compound & space group & case & method & electronic DOS in a window of about ±0.4 eV centered on the Fermi energy [states/eV per atom] \\
\hline
rhombohedral C$_5$Ta$_3$TiV & R3m, no. 160 & neutral vanadium vacancy (Vac$_\text{V}$), 40-atom cell & GGA-PBEsol & 0.321 \\
W3Rh5 & Amm2 & - & r2SCAN+SOC & 0.724 \\
hexagonal Pt$_2$SrZn$_3$ & P6/mmm, no. 191 & neutral native Sr interstitial (Sr$_\text{i}$), 36-atom cell & GGA-PBEsol & 0.402 \\
tetragonal AgY$_4$ & I4/m, no. 87 & Au on the Ag site (Au$_\text{Ag}$), 1 in 5 & r²SCAN & 1.246 \\